First-principles data

Mg<sub>3</sub>ScAlN<sub>4</sub> in P6<sub>3</sub>mc, hexagonal was studied in r2SCAN, where its formation energy per atom equals -1.0 eV/atom.

Measurements on LiCl (phase not stated) find a formation enthalpy of -409 kJ/mol, or -2.12 eV/atom (standard enthalpy). zinc blende LiCl was studied in r2SCAN+rVV10, where its formation energy per atom equals -2.1 eV/atom.

Experimentally, SrO2 (I4/mmm) has a formation enthalpy of -633.4 kJ/mol (298 K). SrO<sub>2</sub> in I4/m, tetragonal was studied in r2SCAN, where its formation energy per atom equals -2.0 eV/atom.

HgMn<sub>4</sub>Te<sub>4</sub> in I4/mmm, tetragonal was studied in r2SCAN+rVV10, where its formation energy per atom equals -0.5 eV/atom.

Within r2SCAN+U+rVV10, Co<sub>2</sub>Sb<sub>2</sub>O<sub>5</sub> in C2/c, monoclinic is found to have a formation energy per atom of -1.3 eV/atom.

Within r2SCAN, SiNH in Pmn21 is found to have a formation energy per atom of -0.7 eV/atom.

CsScGeI<sub>6</sub> in F-43m, cubic was studied in r2SCAN+rVV10, where its formation energy per atom equals -1.0 eV/atom.

NbGe<sub>5</sub> in P-1, triclinic was studied in r2SCAN, where its formation energy per atom equals -0.1 eV/atom.

Within r2SCAN, Ba2AgAu6 in C2 is found to have a formation energy per atom of -0.6 eV/atom.

Experimentally, MgF2 (P42/mnm) has a formation enthalpy of -1123.4 kJ/mol (298 K). Within r2SCAN, MgF<sub>2</sub> in I-42d, tetragonal is found to have a formation energy per atom of -3.6 eV/atom.

Within r2SCAN+rVV10, HfSbSiSe<sub>6</sub> in P-31m, trigonal is found to have a formation energy per atom of -0.6 eV/atom.

Within r2SCAN, TiTaMoAu in P4/nmm, tetragonal is found to have a formation energy per atom of -0.2 eV/atom.

Within r2SCAN, KCu<sub>2</sub>Cl<sub>4</sub>F in P4/mmm, tetragonal is found to have a formation energy per atom of -1.2 eV/atom.

CrRuTcO<sub>6</sub> in R3, rhombohedral was studied in r2SCAN+U, where its formation energy per atom equals -1.6 eV/atom.

Within r2SCAN, Lu<sub>3</sub>O<sub>4</sub> in P2<sub>1</sub>/c, monoclinic is found to have a formation energy per atom of -3.6 eV/atom.

Within r2SCAN+rVV10, Hf<sub>3</sub>P<sub>4</sub> in C2/m, monoclinic is found to have a formation energy per atom of -1.0 eV/atom.

Within r2SCAN+U, CaLaMo2O7 in C2/c is found to have a formation energy per atom of -2.8 eV/atom.

Within r2SCAN+rVV10, Na<sub>2</sub>MgSc<sub>2</sub>Te<sub>5</sub> in C2/m, monoclinic is found to have a formation energy per atom of -1.3 eV/atom.

Within r2SCAN, VWCr<sub>2</sub> in Cmmm, orthorhombic is found to have a formation energy per atom of 0.1 eV/atom.

CaAl4As4S in P3m1 was studied in r2SCAN, where its formation energy per atom equals -0.9 eV/atom.

Within r2SCAN+U, Na<sub>3</sub>FeMo<sub>2</sub>O<sub>9</sub> in R3m, rhombohedral is found to have a formation energy per atom of -2.0 eV/atom.

Co<sub>7</sub>H in R-3m, rhombohedral was studied in PBEsol, where its formation energy per atom equals 0.0 eV/atom.

Experiment gives AgI (F-43m) a formation enthalpy of -14.91 kcal/mol (zinc blende (γ)). AgI in F-43m, cubic was studied in r2SCAN+rVV10, where its formation energy per atom equals -0.2 eV/atom.

Ga<sub>3</sub>N<sub>2</sub> in Imm2, orthorhombic was studied in r2SCAN, where its formation energy per atom equals -0.2 eV/atom.

Mn<sub>2</sub>HfSe<sub>4</sub> in P2<sub>1</sub>/m, monoclinic was studied in r2SCAN+rVV10, where its formation energy per atom equals -1.2 eV/atom.

Within r2SCAN, Rb<sub>2</sub>K<sub>2</sub>ZrPo<sub>4</sub> in Pnma, orthorhombic is found to have a formation energy per atom of -1.1 eV/atom.

VSbF<sub>8</sub> in P-1, triclinic was studied in r2SCAN+U, where its formation energy per atom equals -2.7 eV/atom.

Within r2SCAN, ScZrN in R-3m, rhombohedral is found to have a formation energy per atom of -1.4 eV/atom.

Within HSE06, MgV<sub>4</sub>O<sub>5</sub> in I4/m, tetragonal is found to have a formation energy per atom of -2.5 eV/atom.

Within r2SCAN, TiSn<sub>2</sub>O<sub>4</sub> in C2/m, monoclinic is found to have a formation energy per atom of -2.1 eV/atom.

Within r2SCAN, PtGaAl in F-43m, cubic is found to have a formation energy per atom of -0.8 eV/atom.

Within r2SCAN, NaWSi<sub>2</sub> in P2<sub>1</sub>/m, monoclinic is found to have a formation energy per atom of -0.2 eV/atom.